S_Mo at the (211) twin boundary in C11b MoSi2, substituting on the most open Mo site, one solute atom per 0.85 nm² by r2SCAN meta-GGA (remark: not checked against measurements) → energy change on moving the solute from a substitutional site in bulk MoSi2 to the segregation site -1.74 eV